DFT-r2SCAN run on regular Ge-Ge bond with added NH near the interface of nitrided GeO2 on Ge(001), distance from interface 2 into the Ge: 1.1 Å (remark: one site in one model; shallow levels aren't counted; a lower structure may be missing; the defect moves or rebonds away from this site) finished: stable charge across the gap of Ge = 0.00 e